Computed values

Crystal; Symmetry; Case; Theory; Phonon frequency at 50% of cumulative κ_lat (grain size 100 nm) [cm⁻¹]; Phonon frequency at 90% of cumulative κ_lat (grain size 100 nm) [cm⁻¹]
GeIrSe; P21, no. 4; at a temperature of 300 K; DFT (r2SCAN); 83; 141